MACE-MPA-0 (machine-learned potential) run on Mg4Pt2Ga3 (C2/m) finished: lowest optical phonon at the zone centre (negative if imaginary) = 55.27 cm⁻¹
PBEsol run on SrNiSi2 (R3m) finished: lowest optical phonon at the zone centre (negative if imaginary) = 117.9 cm⁻¹
SevenNet-0 (machine-learned potential) run on HfTi5Ga6 (Immm) finished: lowest optical phonon at the zone centre (negative if imaginary) = 82.65 cm⁻¹
MACE-MPA-0 (machine-learned potential) run on Mg2CuNiGe2 (Ibam) finished: lowest optical phonon at the zone centre (negative if imaginary) = 70.85 cm⁻¹